r2SCAN+rVV10 predicts that triclinic C₁₇H₁₃N₃O₆ (P1̄, #2) has a mean net atomic charge of C from Bader analysis of 0.04 e, a mean net atomic charge of H from Bader analysis of 0.08 e, a mean net atomic charge of O from Bader analysis of -0.48 e and a mean net atomic charge of N from Bader analysis of 0.39 e. DFT-r2SCAN gives tetragonal FePt₄Ag (P4/mmm, #123) a saturation magnetisation μ_0M_s of 0.53 T and a spin polarisation at the Fermi level of -28 %. DFT-r2SCAN gives orthorhombic SrPdZn₂Al (Imm2, #44) a hyperbolic bandwidth of 0.00 eV and an absorptive part ε2 of the interband dielectric function averaged from 800 to 2500 nm of 44. r2SCAN+rVV10 predicts that monoclinic C₁₆H₁₅BrN₂O₂ (P2₁, #4) has a N 2p orbital occupancy per atom of 3.3, a DOS-weighted average of E − E_VBM over occupied N 2p states of -4.10 eV, a Br 4p orbital occupancy per atom of 5.0 and a DOS-weighted average of E − E_VBM over occupied Br 4p states of -2.87 eV. r2SCAN+rVV10 predicts that rhombohedral ordered Ba₀.₅Sr₀.₅Te₀.₅Se₀.₅ (R3m, #160) has a conduction-band density-of-states effective mass of 0.98 m0, an electron effective density of states (Nc) at 300 K of 2.4e+19 cm⁻³, a gap to the next-higher conduction band of 2.40 eV, a valence-band hole effective mass of 0.75 m0, a m*_DOS,h of 1.2 m0 and a Nv at 300 K of 3.4e+19 cm⁻³. r2SCAN+rVV10 predicts that orthorhombic RbLaBeSe₃ (Cmcm, #63) has a conduction-band density-of-states effective mass of 0.80 m0, an electron effective density of states (Nc) at 300 K of 1.8e+19 cm⁻³, a gap to the next-higher conduction band of 0.21 eV, a valence-band hole effective mass of 1.3 m0, a m*_DOS,h of 3.4 m0 and a Nv at 300 K of 1.6e+20 cm⁻³. DFT-r2SCAN predicts that Sc4PtAg3 (P4/mmm) has an elastic constant C11 of 138 GPa, an elastic constant C12 of 84.2 GPa, an elastic constant C13 of 83.5 GPa, an elastic constant C33 of 127 GPa, an elastic constant C44 of 48.0 GPa and an elastic constant C66 of 44.3 GPa. r2SCAN+rVV10 gives triclinic CuGaI₂Br₂ (P1, #1) a formation energy per atom of -0.60 eV atom⁻¹. DFT-r2SCAN predicts that Sr3Ga2Al4 (P-6m2) has a formation energy per atom of -0.39 eV atom⁻¹. r2SCAN+rVV10 gives hexagonal Ce₅Sb₃ (P6₃/mcm, #193) a bulk resistivity times mean free path along the axis where the product is largest of 64.7 ×10⁻¹⁶ Ω m² and a spin polarization of the current of 15 %. DFT-r2SCAN gives Ti3P-type Nb₃Si an elastic constant C11 of 272 GPa, an elastic constant C12 of 179 GPa, an elastic constant C13 of 131 GPa, an elastic constant C33 of 290 GPa, an elastic constant C44 of 86.5 GPa and an elastic constant C66 of 95.8 GPa. DFT-r2SCAN predicts that Y3Mg3RhCuAu (P-6) has an Y 4d PDOS at EF (states/eV/Y atom) of 1.35, a Rh 4d PDOS at EF (states/eV/Rh atom) of 0.34, a Cu 3d PDOS at EF (states/eV/Cu atom) of 0.095 and an Au 5d PDOS at EF (states/eV/Au atom) of 0.069.